First-principles data

With r2SCAN+SOC, we obtain for Al2SbAs (space group P4/mmm) a volume per atom of 21.0 A^3/atom.
Calculations on LiAg3I4 (space group #121) with DFT (PBEsol) yield a volume per atom of 33.1 A^3/atom.